Crystal; Case; Theory; Remark; EB(C 1s) (adsorbate-free surface E_vac = 0, calibrated to one experimental line) [eV]
α-cristobalite SiO2(101) with 4.9 single silanols per nm²; "C atom (in C16H41HfN4; bonded to 2 H, N and C; one of 8 alike) of reacted Hf(NEt2)4 (turned into C16H41HfN4 (with H from the slab, on O)), coverage 0.61 per nm²"; HSE06 ΔSCF on r2SCAN+rVV10 geometries; "its lab check passed, but had no case like this; other products may be lower"; 290.42